Calculated properties

Q: What does RPBE give for Pd segregated at the Σ5 (210)[001] symmetric tilt grain boundary in bcc Mo (1 solute atom per 0.89 nm²) (remark: the same calculation in r2SCAN missed its lab check)?
A: The min E_seg vs. substitutional solute in bulk Mo (E_seg < 0: segregation favored) is -1.03 eV.

Task: estimate the r2SCAN result for Si at the Mo/β-Si₃N₄ coincidence phase boundary, (110) plane of Mo against (0001) plane of β-Si₃N₄ (one solute atom per 1.05 nm², with Si₃N₄ strained 3.6% and 1.5% to fit a 15:2 surface-cell match at 19.5° rotation) (remark: not checked against measurements; an idealized interface, with no sites tried inside the Si3N4).
Answer: min E_seg vs. substitutional solute in bulk Mo (E_seg < 0: segregation favored) -0.67 eV

Task: estimate the PBEsol result for Ta segregant at the N-terminated Mo(110)/TiN(111) coincidence interface (one solute atom per 0.98 nm², with TiN strained 0.2% and -2.7% to fit a 14:13 surface-cell match at 0.8° rotation) (remark: not checked against measurements; an idealized interface, with no sites tried inside the TiN).
Answer: min E_seg vs. substitutional solute in bulk Mo (E_seg < 0: segregation favored) -0.54 eV

Task: estimate the r2SCAN result for F at the Mo(110)/bcc Ta(110) coincidence interface (one impurity atom per 0.63 nm² at the lowest-energy interstitial site, commensurate at 9:8 surface unit cells, relative rotation 19.5°, Ta slab under 1.1% and 1.1% strain) (remark: not checked against measurements; an idealized interface, with no sites tried inside the Ta; an atom of the conductor has entered the other material; a lower, rearranged form isn't counted).
Answer: segregation energy ΔE_seg from a bulk Mo substitutional site (negative if bound) -1.22 eV

Task: estimate the RPBE result for interfacial Mg in the Mo(110)/SiO₂(0001) coincidence interface (crystalline SiO₂, α-quartz structure, O-terminated) (one solute atom per 1.19 nm², with SiO₂ strained -0.9% and -4.3% to fit a 17:6 surface-cell match at 4.7° rotation) (remark: not checked against measurements; an idealized interface, with no sites tried inside the SiO2; the partner has distorted).
Answer: min E_seg vs. substitutional solute in bulk Mo (E_seg < 0: segregation favored) -1.67 eV

Q: What does PBEsol give for Mn at the coincidence interface of Mo(110) with Al-terminated α-Al2O3(0001) (one solute atom per 0.77 nm², matched at 11:4 surface cells, rotated by 7.1°, Al2O3 strained by 2.4% and -3.9%) (remark: not checked against measurements; an idealized interface, with no sites tried inside the Al2O3; the cell's two interfaces act on each other across the thin layer)?
A: The min E_seg vs. substitutional solute in bulk Mo (E_seg < 0: segregation favored) is -0.67 eV.

Task: estimate the r2SCAN result for Re at the coincidence interface of Mo(110) with Si-terminated 3C-SiC(111) (substituting on the most compressed Mo site, one solute atom per 0.84 nm², matched at 6:5 surface cells, rotated by 19.5°, SiC strained by 2.3% and 0.2%) (remark: not checked against measurements; an idealized interface, with no sites tried inside the SiC).
Answer: segregation energy ΔE_seg from a bulk Mo substitutional site (negative if bound) -0.20 eV

Task: estimate the r2SCAN result for F at the coincidence interface of Mo(110) with N-terminated WC-type TaN(0001) (most stable interstitial site, one solute atom per 1.05 nm², matched at 15:14 surface cells, rotated by 0.4°, TaN strained by 1.4% and -0.7%) (remark: not checked against measurements; an idealized interface, with no sites tried inside the TaN).
Answer: segregation energy ΔE_seg from a bulk Mo substitutional site (negative if bound) -2.18 eV

Task: estimate the r2SCAN result for Ta at the coincidence-site interface formed by Mo(110) and wurtzite-type AlN(0001̄) with N termination (one solute atom per 0.84 nm², with AlN strained 1.4% and -0.6% to fit a 6:5 surface-cell match at 19.5° rotation) (remark: not checked against measurements; an idealized interface, with no sites tried inside the AlN).
Answer: min E_seg vs. substitutional solute in bulk Mo (E_seg < 0: segregation favored) -0.20 eV

Q: What does PBEsol give for Mg segregated to the coincidence interface between Mo(110) and Ru(0001) (one impurity atom per 1.05 nm², near-coincidence match of 15:16 surface cells, in-plane rotation 24.7°, misfit accommodated by straining the ruthenium 3% and 0.9%) (remark: not checked against measurements; an idealized interface, with no sites tried inside the Ru)?
A: The min E_seg vs. substitutional solute in bulk Mo (E_seg < 0: segregation favored) is -0.35 eV.